Computed values

Within HSE06 hybrid DFT, the tetragonal In3Sc2La (1 1 0) surface (P4/mmm) (10.2 Å slab) is found to have an electron work function of 3.47 eV.
Within vdW-DF-C09, a (001) film of SrCo4Ge6 (about 8 Å thick (on the ordered crystal's own axes), with Si for the outermost Ge) is found to have an ionization potential (IP) of 4.14 eV.
Within r²SCAN+rVV10, the cubic IrNbMg2 (1 1 0) surface (F-43m) (13.5 Å slab) is found to have a calculated bandgap energy of 0.00 eV.
Zn substituting for Al in In3Ga3Al2P8 (P222) (1 in 4) was studied in HSE06 hybrid DFT (remark: doubtful: it includes the strain energy of another functional's geometry), where its substitution energy E_sub equals 1.82 eV.
monoclinic Ga6In2N7Sb (Pm) was studied in GGA-PBEsol, where its N(E) within ~0.4 eV of E_F equals 0.105 states/eV per atom.
A slab model of the (100) surface of In4Cu2Au (film thickness ~11 Å, plane indexed on the ordered lattice, Sn replacing the outermost In atoms) was studied in r2SCAN meta-GGA, where its electron work function equals 4.43 eV.
Within DFT-LDA, the neutral O vacancy (V_O) (site 3 of 4) in hexagonal Sn6GeO8 (P63mc) (30-atom supercell, referenced to the pure elements) (remark: doubtful: it includes the strain energy of another functional's geometry) is found to have a formation energy E_f of 4.12 eV.
Within DFT-LDA, Sn at the Sb position (Sn_Sb) in orthorhombic Rh5Sr2Sb4 (Fmmm) (1/12 substitution) (remark: doubtful: it includes the strain energy of another functional's geometry) is found to have a substitution energy E_sub of -0.12 eV.
Within r²SCAN+rVV10, a neutral Mo-on-Se antisite (site 3 of 7) in WMo3SSe7 (P3m1) (36-atom cell, from the pure elements) is found to have a formation energy E_f of 4.85 eV.
orthorhombic PtPd3CoFe5 (Pmm2) was studied in EAM (force field), where its G_Hill equals 51.30 GPa, its Hill Young's modulus E_H equals 139.9 GPa, its highest Γ-point phonon frequency of the simulation cell equals 253.6 cm^-1, its mixing enthalpy with respect to Pmmm Fe5CoPt4 and Pmmm Fe5CoPd4 equals 8.726 meV atom⁻¹, its ν_VRH equals 0.364 and its polycrystalline longitudinal sound velocity equals 4.670 km s⁻¹.
the hexagonal PbZnYb (10-10) surface (P63mc) (8.1 Å slab) was studied in r2SCAN meta-GGA, where its ⟨d_NN⟩ equals 2.912 angstrom, its slab thickness between the outermost nuclei equals 7.172 angstrom and its minimum atomic pair distance r_min equals 2.794 angstrom.
Within GGA-PBEsol, the (11-20) surface of TaTi2O6 (P-31m) (7.4 Å film) is found to have a net magnetization of 0.11 Bohr magnetons per atom.
Within vdW-DF3-opt2, monoclinic scandium arsenate (P21/c) is found to have a V/N of 10.7 A^3/atom.
Within r²SCAN+SOC, the neutral Ge vacancy (V_Ge) (next to 1 Ge and 4 Ru) in tetragonal RhRu3La2Ge4 (P-4m2) (30-atom host supercell) is found to have a N(E) within ~0.4 eV of E_F of 0.547 states/eV per atom.
the orthorhombic NiTaGe (0 1 0) surface (Pnma) (3.7 Å slab) was studied in r²SCAN+rVV10, where its surface energy equals 2.33 J/m².
Within HSE06 hybrid DFT, a neutral O vacancy (site 3 of 4) in Hf2TiSiO8 (Cmm2) (24-atom cell) is found to have a calculated highest occupied to lowest unoccupied eigenvalue gap of 2.124 eV, a cell spin magnetic moment of 2 μB and a maximum atom-resolved spin moment of 0.877 μB.